Within optB88-vdW, AlIn4N4Sb (R3m, no. 160) is found to have a volume of 18.5 Å3/atom.
half-Heusler AsIrTi (F-43m, no. 216) was studied in vdW-DF-C09, where its volume equals 17.1 Å3/atom.
Within PBEsol+D3(BJ), tetragonal H4IN is found to have a volume of 12.5 Å3/atom.
Within r2SCAN+D3(BJ), SrZn (R-3m, no. 166) is found to have a volume of 33.5 Å3/atom.
Li2ScBO4 (I-4) was studied in SevenNet-0 (machine-learned potential), where its volume equals 10.1 Å3/atom.
Be2Zn3SSe4 (R3m) (at 4 GPa) was studied in r2SCAN+rVV10, where its volume equals 18.7 Å3/atom.
lithium aluminum ditelluride (P-3m1, no. 164) was studied in AM05, where its volume equals 23.7 Å3/atom.
AlGa2P2Sb (Cm, no. 8) was studied in r²SCAN, where its volume equals 22.9 Å3/atom.
Ta2Ru3Al (P4/mmm) was studied in PBEsol, where its volume equals 14.7 Å3/atom.
Within PBEsol, HfMoZnZr (P4mm, no. 99) is found to have a volume of 17.9 Å3/atom.
Within LDA, Ge3La2Ni (Pmm2, no. 25) is found to have a volume of 21.0 Å3/atom.
Within SCAN, ZrRhBi (F-43m) (-2% biaxial strain in the (001) plane) is found to have a volume of 21.1 Å3/atom.